DFT results

CsPbInCl6 in #149, Sn_In defect, 25% Sn substitution
functional: hybrid DFT (HSE06)
theoretical largest eigenvalue gap in the neighborhood of the Fermi level: 1.814 eV
theoretical HOMO-LUMO energy gap ΔEHL: 1.039 eV
cell spin magnetic moment: 1 μ_B
maximum site-projected spin moment: 0.311 μ_B